Within r2SCAN molecular dynamics, one impact of a neutral 50 eV Ar atom on Mo(110) + 0.5 ML O (3-fold hollow, 2×1) (incident 75° off normal, on a line 1.74 Å from O 1.1 Å above the top and 1.92 Å from O 1.1 Å above the top, slab at 0 K, depth measured down from the highest host atom, negative above it) (remark: one trajectory, not a mean) is found to have an instantaneous separation r between the projectile and its nearest neighbour at 26 fs of 3.15 angstrom, an instantaneous separation r between the projectile and its nearest neighbour at 30.2 fs of 3.12 angstrom, an instantaneous separation r between the projectile and its nearest neighbour at 55.9 fs of 2.70 angstrom, an instantaneous separation r between the projectile and its nearest neighbour at 75.1 fs of 1.66 angstrom, an instantaneous separation r between the projectile and its nearest neighbour at 97 fs of 3.51 angstrom and an instantaneous separation r between the projectile and its nearest neighbour at 125.5 fs of 3.56 angstrom. Within r2SCAN molecular dynamics, one impact of a neutral 25 eV Ar atom on β-Si₃N₄(0001) functionalized with 6.0 Si–H bonds per nm² and 6.0 NH per nm² (normal incidence, impact parameters 0.10 Å to H (0.6 Å above the surface) and 0.53 Å to N (0.2 Å below), slab at 0 K, depth measured from the topmost host atom, positive inward) (remark: one trajectory, not a mean) is found to have an instantaneous separation r between the projectile and its nearest neighbour at 42.2 fs of 2.50 angstrom, an instantaneous separation r between the projectile and its nearest neighbour at 63.5 fs of 2.20 angstrom, an instantaneous separation r between the projectile and its nearest neighbour at 101.6 fs of 2.23 angstrom, an instantaneous separation r between the projectile and its nearest neighbour at 130.4 fs of 2.28 angstrom, an instantaneous separation r between the projectile and its nearest neighbour at 143.7 fs of 2.40 angstrom and an instantaneous separation r between the projectile and its nearest neighbour at 170.3 fs of 3.24 angstrom. Within r2SCAN molecular dynamics, one impact of a neutral 25 eV Ne atom on Si(100)-(2×1):F with one F per dimer Si atom (perpendicular incidence, path 1.31 Å from one Si lying 2.5 Å below the top and 0.63 Å from a second Si lying 3.9 Å below the top, slab temperature 0 K, depths referenced to the highest host atom, positive downward) (remark: one trajectory, not a mean) is found to have an instantaneous separation r between the projectile and its nearest neighbour at 0.8 fs of 2.84 angstrom, an instantaneous separation r between the projectile and its nearest neighbour at 5 fs of 2.44 angstrom, an instantaneous separation r between the projectile and its nearest neighbour at 9.3 fs of 2.18 angstrom, an instantaneous separation r between the projectile and its nearest neighbour at 13.5 fs of 2.10 angstrom, an instantaneous separation r between the projectile and its nearest neighbour at 17.7 fs of 2.24 angstrom and an instantaneous separation r between the projectile and its nearest neighbour at 22 fs of 2.56 angstrom. One impact of a neutral 25 eV Ar atom on restructured form of amorphous SiO₂ with OH (incidence: normal, impact parameters: 1.06 Å (O, 2.2 Å deep) and 1.50 Å (Si, 2.4 Å deep), slab temperature: 0 K, depth origin: topmost host atom, positive downward) was studied in r2SCAN molecular dynamics (remark: one trajectory, not a mean; a learned potential made the glass), where its instantaneous separation r between the projectile and its nearest neighbour at 36 fs equals 2.03 angstrom, its instantaneous separation r between the projectile and its nearest neighbour at 46.5 fs equals 1.98 angstrom, its instantaneous separation r between the projectile and its nearest neighbour at 87 fs equals 2.34 angstrom, its instantaneous separation r between the projectile and its nearest neighbour at 147 fs equals 2.32 angstrom, its instantaneous separation r between the projectile and its nearest neighbour at 180 fs equals 2.27 angstrom and its instantaneous separation r between the projectile and its nearest neighbour at 229.5 fs equals 3.86 angstrom. One impact of a neutral 25 eV Br atom on bare monoclinic HfO2(-111) (incident along the normal, on a line that passes 0.80 Å from O 1.2 Å below the top and 1.59 Å from Hf 1.2 Å below the top, slab at 0 K, depths below the host's highest atom, negative above it) was studied in r2SCAN molecular dynamics (remark: one trajectory, not a mean), where its instantaneous separation r between the projectile and its nearest neighbour at 46.7 fs equals 1.80 angstrom, its instantaneous separation r between the projectile and its nearest neighbour at 58.6 fs equals 2.19 angstrom, its instantaneous separation r between the projectile and its nearest neighbour at 123.7 fs equals 2.18 angstrom, its instantaneous separation r between the projectile and its nearest neighbour at 192.7 fs equals 2.36 angstrom, its instantaneous separation r between the projectile and its nearest neighbour at 279.2 fs equals 3.07 angstrom and its instantaneous separation r between the projectile and its nearest neighbour at 362.5 fs equals 3.00 angstrom.